Computed values

the reaction MoH2Cp2* → MoHCp2* + H* on Mo(110) was studied in RPBE//rev-vdW-DF2 (remark: it probably has a faster way to split), where its E_a,app (from the gas-phase reactant) equals -2.19 eV. Within RPBE//rev-vdW-DF2, the reaction Ru(dmbd)(CO)3* → Ru(CH3C(CH)C(CH2)CH3)(CO)3* + H* on Ru(10-15) precovered with 11.8 H per nm² (1.69 nm² cell, dmbd: 2,3-dimethylbutadiene) is found to have an E_a,app (from the gas-phase reactant) of 1.48 eV. Within optB88-vdW//rev-vdW-DF2, Si3H8(ads) → SiH3SiH2SiH2(ads) + H(ads) on WSi2(112) (tetragonal, Si termination, F precoverage 14.5 nm⁻²) (1.24 nm² surface supercell) (remark: the same calculation in rev-vdW-DF2 missed its lab check on clean surfaces' barriers; the layer has a lower arrangement that the search missed; the surface itself rearranges; counts from the reactant's rearranged layer; the top may be too high, as its layer is in a higher form than the reactant's; may include a further rebuilding of the surface) is found to have an E_a,app (from the gas-phase reactant) of 1.20 eV. Within optB88-vdW//rev-vdW-DF2, the dissociation of adsorbed BH3 into adsorbed BH2 and H on F-precovered Ir(211) (14.6 F atoms per nm²) (1.09 nm² surface supercell) (remark: the same calculation in rev-vdW-DF2 missed its lab check on clean surfaces' barriers; the layer has a lower arrangement that the search missed; the barrier may be far too high, as the path may not begin at the reactant's lowest pose; the saddle has no imaginary mode on a rigid slab; the layer rearranges into a higher form than its reference, and a lower one may exist; any barrier to entering the layer is left out; the saddle is mainly another motion than the bond's breaking) is found to have an E_a,app (from the gas-phase reactant) of -1.17 eV. Within rev-vdW-DF2, the reaction H2* → 2 H* on Al-terminated γ-TiAl(110) precovered with 7.3 I per nm² (1.37 nm² surface supercell) (remark: this method missed its lab check on clean surfaces' barriers; the surface itself rearranges; counts from the reactant's rearranged layer; the search may have missed a lower arrangement of the layer; may include a further rebuilding of the surface; the saddle is mainly another motion than the bond's breaking) is found to have an E_a,app (from the gas-phase reactant) of 0.77 eV. the reaction Co(iPr-dad)2* → Co(CH3CH(CH3)NCHCNCH(CH3)CH3)(iPr-dad)* + H* on Co/Si-terminated CoSi(100) precovered with 3.8 I per nm² (1.56 nm² cell, iPr-dad: 1,4-diisopropyl-1,4-diazabutadiene) was studied in RPBE//rev-vdW-DF2 (remark: the search may have missed a lower arrangement of the layer; any barrier to entering the layer is left out), where its E_a,app (from the gas-phase reactant) equals 1.93 eV. Within rev-vdW-DF2, the reaction Cu(P(CH3)3)(acac)* → Cu(CH3C(O)CHC(CH2)O)(P(CH3)3)* + H* on Al-terminated θ-CuAl2(001) precovered with 15.9 Al per nm² (1.83 nm² cell, acac: acetylacetonate) (remark: this method missed its lab check on clean surfaces' barriers; the surface itself rearranges) is found to have an E_a,app (from the gas-phase reactant) of -1.62 eV. Within r²SCAN+rVV10//rev-vdW-DF2, the reaction NiCp(NO)* → Ni(NO)* + (Cp)* on Ni/Si-terminated NiSi(111) precovered with 5.2 Cl per nm² (1.16 nm² surface supercell) (remark: the same calculation in rev-vdW-DF2 missed its lab check on clean surfaces' barriers; the saddle has no imaginary mode on a rigid slab; the surface itself rearranges; the layer rearranges into a higher form than its reference, and a lower one may exist; the search may have missed a lower arrangement of the layer; a lower path may have been missed; DFT didn't follow the whole path) is found to have an E_a,app (from the gas-phase reactant) of -0.07 eV.